Calculated properties

Formula; Space group; Case; Method; Result
B3 C1 Mo6; Amm2; -; DFT-r2SCAN; cell volume per atom 11.2 Å³/atom
Cu1 Ni1 Sb2 Sr2; P6̄m2; +2.4% (0001) biaxial strain; DFT-r2SCAN; lowest zone-centre optic mode frequency (negative when imaginary) 61.35 cm-1
Ge1 Pd2 Pt2; Pm; -; DFT-HSE06; "density of states within about 0.4 eV of the Fermi energy 0.394 states/eV per atom; ΔE_mix vs. Cmmm Pd₄Ge and Cmmm Pt₄Ge -6.179 meV/atom"
Ba4PI4Br; C2/m; +0.8% biaxial strain in the (100) plane; DFT-r2SCAN; low-frequency dielectric constant 8.7